DFT-r2SCAN gives Pu3Pb (space group Pm-3m) a small-sphere absorption in water over the 400–700 nm range of 14 μm²/μm³ and a small-sphere absorption in water over the 700–1350 nm range of 3.8 μm²/μm³. r²SCAN+rVV10 shifted to the HSE06 gap gives triclinic C14H13BrO3 (space group P-1) a threshold energy for direct absorption of 1 per micrometer of 4.41 eV, a theoretical blueshift of the absorption onset from the bandgap of 0.01 eV, a threshold energy for direct absorption of 10 per micrometer of 4.81 eV, an α at 589 nm (direct transitions only) of 0.00 per μm and an ideal solar cell efficiency for a 0.5 μm thick absorber with direct absorption only of 0.0 %. DFT-r2SCAN gives hexagonal GaHgTi4N2 (space group P-6m2) a DOS(E_F) of 0.45 per eV per atom. DFT-r2SCAN predicts that monoclinic InAu2Pd2 (space group C2/m) has a R(450 nm) of 48 %, a R(550 nm) of 55 %, a R(633 nm) of 59 % and a R(650 nm) of 60 %. DFT-r2SCAN gives orthorhombic SnPdY2 (space group Amm2) a theoretical energy gap of 0.00 eV. r²SCAN+rVV10 gives monoclinic ScMgKS3 (space group P2_1/m) a formation energy of -1.83 eV/atom. DFT-r2SCAN predicts that trigonal Y3P2Te (space group P-3m1) has a real part of the relative permittivity at 633 nm of 6.4 and a dielectric loss factor ε″ at 633 nm wavelength of 4.1. r²SCAN+rVV10 predicts that trigonal MnBaP2Se8 (space group P-3) has an incompressibility of 35 GPa. DFT-r2SCAN predicts that rhombohedral BiAgLi2Cl6 (space group R3) has a conduction-band effective mass parallel to the ab plane of 0.76 m_e and an effective electron mass in the c direction of 1.8 m_e. r²SCAN+U predicts that monoclinic InCeRb2Br6 (space group P2_1/c) has a magnetization M of 0.10 μB/atom. r²SCAN+rVV10 predicts that monoclinic C10H18MnN2O8 (space group P2_1/c) has a 2p orbital population per N atom (occupied states) of 2.9, a band center ε_2p − E_VBM of occupied N states of -6.07 eV, a 1s orbital population per H atom (occupied states) of 0.6, a band center ε_1s − E_VBM of occupied H states of -7.17 eV, a 3d orbital population per Mn atom (occupied states) of 5.2 and a band center ε_3d − E_VBM of occupied Mn states of -1.68 eV. r²SCAN shifted to the HSE06 gap gives triclinic URa2Na2O2S4 (space group P-1) a theoretical blueshift of the absorption onset from the bandgap of 0.26 eV, a threshold energy for direct absorption of 10 per micrometer of 3.07 eV, an α at 589 nm (direct transitions only) of 0.00 per μm and an ideal solar cell efficiency for a 0.5 μm thick absorber with direct absorption only of 7.1 %. DFT-r2SCAN predicts that hexagonal FeZrC (space group P-62m) has a theoretical energy gap of 0.00 eV. r²SCAN+rVV10 predicts that orthorhombic AuLaSrSe3 (space group Cmcm) has an average partial charge on strontium by Bader partitioning of 1.54 e, an average partial charge on lanthanum by Bader partitioning of 1.82 e, an average partial charge on gold by Bader partitioning of -0.26 e and an average partial charge on selenium by Bader partitioning of -1.03 e. DFT-r2SCAN predicts that monoclinic Ba2BiCmO6 (space group P2_1/c) has an electron effective mass m* of 0.39 m_e. r²SCAN shifted to the HSE06 gap gives orthorhombic Li5NAt2 (space group Immm) a threshold energy for direct absorption of 1 per micrometer of 2.94 eV, a theoretical blueshift of the absorption onset from the bandgap of 0.18 eV, a threshold energy for direct absorption of 10 per micrometer of 3.81 eV, an α at 589 nm (direct transitions only) of 0.00 per μm and an ideal solar cell efficiency for a 0.5 μm thick absorber with direct absorption only of 4.9 %.